Calculated properties

Q: What does DFT-r2SCAN give for KNaRhH₅ [Cm, No. 8]?
A: The density ρ is 2.65 g/cm^3 and the cohesive energy of the solid is 2.71 eV atom⁻¹.

Task: estimate the DFT-r2SCAN result for BeZnSi [F4̄3m, No. 216].
Answer: density ρ 3.91 g/cm^3, cohesive energy of the solid 3.07 eV atom⁻¹ and density of states at the Fermi level 0.158 per eV per atom

Task: estimate the DFT-PBE result for NaLiIn2 [F-43m].
Answer: density ρ 4.63 g/cm^3, signed distance to the hull of all other phases (positive above) 31 meV atom⁻¹, cohesive energy of the solid 2.02 eV atom⁻¹ and density of states at the Fermi level 0.22 per eV per atom

Task: estimate the DFT-r2SCAN result for Ca₈CoCu₇Sn₈ [P3m1, No. 156].
Answer: density ρ 5.54 g/cm^3, signed distance to the hull of all other phases (positive above) 53 meV atom⁻¹, cohesive energy of the solid 3.56 eV atom⁻¹ and density of states at the Fermi level 0.51 per eV per atom

Task: estimate the DFT-PBEsol result for Au₂Cd [Immm, No. 71].
Answer: density ρ 15.81 g/cm^3 and density of states at the Fermi level 0.29 per eV per atom

Task: estimate the optB86b-vdW result for InBO₃ (indium orthoborate) [R32, No. 155].
Answer: density ρ 5.30 g/cm^3 and signed distance to the hull of all other phases (positive above) 84 meV atom⁻¹

Task: estimate the r2SCAN+rVV10 result for K₂ZnPb [Cmcm, No. 63].
Answer: density ρ 4.12 g/cm^3, signed distance to the hull of all other phases (positive above) 8 meV atom⁻¹ and cohesive energy of the solid 1.85 eV atom⁻¹

As measured, SbPO4 (P21/m) has a density of 4.45 g/cm³ (X-ray density).
Q: What does r2SCAN+rVV10 give for SbPO4 [P21/m]?
A: The density ρ is 4.46 g/cm^3, the signed distance to the hull of all other phases (positive above) is -73 meV atom⁻¹ and the cohesive energy of the solid is 5.02 eV atom⁻¹.

Q: What does r2SCAN+rVV10 give for HgICl [Pmc2₁, No. 26]?
A: The density ρ is 6.10 g/cm^3, the signed distance to the hull of all other phases (positive above) is 41 meV atom⁻¹ and the cohesive energy of the solid is 1.72 eV atom⁻¹.

Task: estimate the r2SCAN+U result for Li₂UF₅ [Cmmm, No. 65].
Answer: density ρ 6.83 g/cm^3 and signed distance to the hull of all other phases (positive above) 55 meV atom⁻¹

Task: estimate the DFT-r2SCAN result for Pt₅InAs [P4/mmm, No. 123].
Answer: density ρ 16.84 g/cm^3, cohesive energy of the solid 5.21 eV atom⁻¹ and density of states at the Fermi level 0.135 per eV per atom

Q: What does DFT-r2SCAN give for La₂Rh₂Au [Cmmm, No. 65]?
A: The density ρ is 9.74 g/cm^3, the cohesive energy of the solid is 5.23 eV atom⁻¹ and the density of states at the Fermi level is 0.545 per eV per atom.